When AlInN6Sc4 in C2/m, no. 12 is calculated with PET-OMat-S (machine-learned potential) (remark: without LO-TO splitting), the ω_max(Γ) is 660 cm⁻¹. When HgSeTeZn in P3m1, no. 156 is calculated with DFT (PBE) (remark: without LO-TO splitting), the ω_max(Γ) is 192 cm⁻¹. We ran MACE-MPA-0 (machine-learned potential) on H6KMgSc in P-6m2, no. 187 (remark: without LO-TO splitting) and found that its ω_max(Γ) is 1252 cm⁻¹. When Ga6P5As in C222 is calculated with PET-OMat-S (machine-learned potential) (remark: without LO-TO splitting), the ω_max(Γ) is 362 cm⁻¹. We ran SevenNet-l3i5 (machine-learned potential) on Ba2Hf3O9Sr in P-3m1, no. 164 (remark: without LO-TO splitting) and found that its ω_max(Γ) is 790 cm⁻¹. When Ge9Si in I-4m2, no. 119 (+2.25% [100]/[001] shear strain) is calculated with PET-OMAD-S (machine-learned potential) (remark: without LO-TO splitting), the ω_max(Γ) is 382 cm⁻¹. When HfO4Zr in P-4m2, no. 115 ((001) plane strained biaxially by -1%) is calculated with DFT (PBEsol) (remark: without LO-TO splitting), the ω_max(Γ) is 677 cm⁻¹. When CaCl2-type CaBr2 in Pnnm is calculated with DFT (PBEsol) (remark: without LO-TO splitting), the ω_max(Γ) is 211 cm⁻¹.